rev-vdW-DF2 gives the band of the antisymmetric Si-O stretch of O bonded to two Si (one mode per cell) at the reacting site after the step SiMe3(NMe2) → SiMe3* + NMe2* on bare α-quartz SiO$_{2}$(0001) with a siloxane-bridged termination (in-plane cell area of 1.4 nm²) (remark: such values missed their lab check in r2SCAN+rVV10; the product may have lower forms) a harmonic frequency of 1056 cm⁻¹.